Q: What does DFT (r2SCAN) give for Sr₂CuZnGa₂ [Ibam]?
A: The number of electrons in occupied 4p states per Ga atom is 3.2 and the mean energy of the filled gallium 4p states measured from the Fermi level is -1.78 eV.

Q: What does DFT (r2SCAN) give for TiNb₁₀ [C2/m]?
A: The real part of the relative permittivity at 633 nm is -3.4 and the imaginary dielectric function ε2(633 nm) is 16.

Task: estimate the DFT (r2SCAN) result for SrRu₂Al₂B [P4/mmm].
Answer: average atomic basin volume of strontium from Bader analysis 18.1 Å3, average atomic basin volume of ruthenium from Bader analysis 23.5 Å3, average atomic basin volume of aluminum from Bader analysis 13.7 Å3 and average atomic basin volume of boron from Bader analysis 9.7 Å3

Task: estimate the DFT (r2SCAN) result for ZrRh₅As [P4/mmm].
Answer: principal component of the electric field gradient at the zirconium site -2.32 ×10²¹ V/m², asymmetry parameter η of the Zr EFG tensor 0.00, modulus of the zirconium nuclear quadrupole coupling e²Qq/h 9.87 MHz, Zr NQR frequency ν_NQR (highest line) 2.96 MHz, principal component of the electric field gradient at the arsenic site 4.83 ×10²¹ V/m² and asymmetry parameter η of the As EFG tensor 0.00

Task: estimate the DFT (r2SCAN) result for Ca8AgSn2 [C2/m].
Answer: wavelength of the dip in reflectivity 480 nm and dip reflectance 45 %

Q: What does r²SCAN+U+rVV10 give for C₆H₈FeKN₃O₁₀ [P2/c]?
A: The calculated VBM–CBM gap is 1.07 eV.

Task: estimate the DFT (r2SCAN) result for Mn(BH₄)₂ [I4₁/acd].
Answer: formation energy -0.12 eV atom⁻¹

Q: What does hybrid DFT (HSE06) give for K₈As₂Te [Immm]?
A: The calculated VBM–CBM gap is 1.12 eV.

Q: What does r²SCAN+rVV10 give for C₁₂H₁₈BBrN₃P [P1̄]?
A: The elastic stiffness constant C24 is 2.4 GPa, the elastic stiffness constant C25 is 0.6 GPa, the elastic stiffness constant C26 is -1.8 GPa, the elastic stiffness constant C34 is -0.3 GPa, the elastic stiffness constant C35 is 0.6 GPa and the elastic stiffness constant C36 is -1.0 GPa.

Task: estimate the DFT (r2SCAN) result for Ti₂S [Pnma].
Answer: real part of the relative permittivity at 633 nm -2.3 and imaginary dielectric function ε2(633 nm) 24

Q: What does DFT (r2SCAN) give for ordered LaMg₀.₂Zn₀.₈ [P4/mmm]?
A: The interband contribution to ε2 at 0.5 eV is 54, the interband contribution to ε2 at 0.75 eV is 32, the interband contribution to ε2 at 1 eV is 32, the interband contribution to ε2 at 1.25 eV is 34, the interband contribution to ε2 at 1.5 eV is 30 and the interband contribution to ε2 at 2 eV is 21.

Q: What does r²SCAN+rVV10 give for CsBi2Br7 [P-1]?
A: The average atomic basin volume of cesium from Bader analysis is 39.7 Å3, the average atomic basin volume of bismuth from Bader analysis is 22.5 Å3 and the average atomic basin volume of bromine from Bader analysis is 38.9 Å3.